Computed values

cubic ordered Si$_{0.625}$Ge$_{0.375}$ (space group P$\bar{4}$3m, no. 215), pressure: 0.5 GPa | r2SCAN | volume 21 Å³/atom
hexagonal ErHf (space group P$\bar{6}$m2, no. 187) | PET-OMat-S (machine-learned potential) | shear modulus (Hill average) 52.44 GPa | Young's modulus (Hill average) 124.8 GPa | elastic constant C11 130.8 GPa | elastic constant C12 29.47 GPa | elastic constant C13 33.51 GPa | elastic constant C33 150.0 GPa
tetragonal ZrH (space group P4$_{2}$/mmc, no. 131), same cell size and shape as TiH | r2SCAN | density of states within about 0.2 eV of the Fermi level 0.428 states/eV per atom
monoclinic Ba$_{2}$Sc$_{4}$ZrNbO$_{12}$ (space group Pm, no. 6) | BLYP (remark: doubtful) | density of states within about 0.4 eV of the Fermi level 0.139 states/eV per atom
tetragonal PbZrO$_{2}$Se (space group P4/mmm, no. 123) | PBE | hole mass (harmonic mean over directions) 0.187 m_e
LaRuCo2Ga6 (space group Cmcm) | PBE | largest spin moment on one atom 0.540 μB
monoclinic TaVO$_{5}$ (space group Cm, no. 8), +4.5% strain applied along the [100] axis | PBE (remark: doubtful) | mean electron mass 3.72 m_e
trigonal In$_{2}$AlPSb$_{2}$ (space group P3m1, no. 156) | PW91 | lowest optical phonon at the zone centre (negative if imaginary) 38.31 cm⁻¹